PBE+D3(BJ) predicts that CdI2-type hafnium(IV) sulfide ((0001) plane strained biaxially by -1.2%) has a strain component in the direction normal to (0001) of 0.429 %.

PBE+D3(BJ) gives HfSnS4 in P3m1 (+1% biaxial strain in the (0001) plane) a strain component in the direction normal to (0001) of -0.621 %.

PBE+D3(BJ) gives trigonal ZrMo₂ReS₈ in P3m1, no. 156 ((0001) plane strained biaxially by -1.2%) a strain component in the direction normal to (0001) of 0.264 %.

PBEsol gives rhombohedral RbBe₂BO₃F₂ in R32, no. 155 ((0001) plane strained biaxially by -2.4%) a strain component in the direction normal to (0001) of 2.995 %.